DFT results

Q: What does SevenNet-0 (machine-learned potential) give for a neutral interstitial Xe atom in trigonal TlSbTeO<sub>6</sub> (P312) (27-atom host supercell, chemical potentials taken from the elemental phases)?
A: The E<sub>f</sub> is 3.12 eV.